Computed values

1. Sc4IrPd3 in P4/mmm: DFT-r2SCAN 3d-projected local density of states at the Fermi level per eV per scandium atom 0.54, 5d-projected local density of states at the Fermi level per eV per iridium atom 0.52, 4d-projected local density of states at the Fermi level per eV per palladium atom 0.19
2. MgNb4Ru5 in P4/mmm: DFT-r2SCAN 4d-projected local density of states at the Fermi level per eV per niobium atom 0.97, 4d-projected local density of states at the Fermi level per eV per ruthenium atom 0.64
3. SrY(BO3)2 in R-3: DFT-r2SCAN 4d-projected local density of states at the Fermi level per eV per strontium atom 0.061, 4d-projected local density of states at the Fermi level per eV per yttrium atom 0.13, 2p-projected local density of states at the Fermi level per eV per boron atom 0.008, 2p-projected local density of states at the Fermi level per eV per oxygen atom 0.88
4. Y2Pd3Au4 in C2/m: DFT-r2SCAN 4d-projected local density of states at the Fermi level per eV per yttrium atom 0.58, 4d-projected local density of states at the Fermi level per eV per palladium atom 0.18, 5d-projected local density of states at the Fermi level per eV per gold atom 0.069